| Formula | Case | Functional | Average length of the S–Cu bonds anchoring the molecules to the surface [Å] | Mean Bader charge of the largest adsorbed fragment of a molecule [e] | Inhibitor-induced change in the dipole moment of the cell, relative to the uninhibited surface, positive if its positive end points away from the surface [e Å] |
|---|---|---|---|---|---|
| bare Cu(100) | full inhibitor layer of butanethiol (bound by BuSH → C4H9S* + ½ H2), 1.01 nm² cell, 5.9 molecules per nm² | r2SCAN+rVV10 | 2.34 | -0.44 | 1.08 |